DFT results

Co4PtAl5 in P4/mmm | PET-OMat-S (machine-learned potential) | B0: 177 GPa
Y3Pd3Zn2Cd in Amm2 | DFT-PBEsol | atomic volume: 19.6 A^3/atom
dittmarite-type KH2NiPO5, (100) surface, 8.3 Å thick | HISS | magnetic moment: 0.20 μB per atom
BeCdSSe in P3m1, neutral S_i center, supercell size: 36 atoms, reference: pure elements | DFT (r2SCAN) | formation energy E_f: 0.11 eV
Sr4As3PF4 in Cm | PET-MAD-S 1.6 (machine-learned potential) | B0: 56 GPa
Ba5Hf4S13 in I4/mmm, Pb_Ba center (site 2 of 3), substitution level 1/10 | DFT (r2SCAN) (remark: doubtful: the result may have an error that comes from the set-up or the analysis) | avg. dopant–NN distance (12 neighbors): 3.512 angstrom
V6MoFe in P4/mmm | DFT (r2SCAN) | mean density of states in a window of roughly ±0.4 eV centred on EF: 1.042 states/eV per atom
Sc3InAl2N6 in C2/m, neutral In_Sc center (site 2 of 2), supercell size: 36 atoms, reference: pure elements | DFT (r2SCAN) | formation energy E_f: 4.85 eV